At the RPBE//rev-vdW-DF2 level, Co(iPr-amd)2 adsorbed on Co/Si-terminated CoSi(100) precovered with 2.6 CH3 per nm² (1.56 nm² cell, iPr-amd: N,N'-diisopropylacetamidinate) (remark: the same calculation in rev-vdW-DF2 missed its lab check on clean surfaces; a bond is so stretched that an adsorbate may be little more than its pieces; may be bound too weakly, as this method favours another spin) shows an adsorption energy E<sub>ads</sub> (negative = bound) of 1.28 eV.